Simulation summary

Calculations on NPSi2 [P2/m] with MS-B86bl (remark: doubtful: it includes the strain energy of another functional's geometry) yield a ΔE_mix vs. Pnnm SiN and Pnnm SiP of 246.9 meV per atom.